Computed values

SevenNet-l3i5 (machine-learned potential) gives Ru2Cu3Al5 [P4/mmm] a Hill shear modulus of 42.05 GPa, a VRH Young's modulus of 114.8 GPa, a stiffness matrix element C11 of 190.9 GPa, a stiffness matrix element C12 of 136.6 GPa, a stiffness matrix element C13 of 113.2 GPa and a stiffness matrix element C33 of 177.9 GPa.